Computed values

| Compound | Space group | Functional | Shear modulus G [GPa] | Young's modulus E [GPa] |
|---|---|---|---|---|
| AgIn3As2Se2 | P-4m2, No. 115 | r2SCAN+rVV10 | 18 | 50 |
| Th2GeI2 | R-3m, No. 166 | r2SCAN+D4 | 13 | 34 |
| MnGe2I6 | P-31m, No. 162 | r2SCAN+U+rVV10 | 10 | 26 |
| BeTe | F-43m | DFT (r2SCAN) | 42.6 | 103 |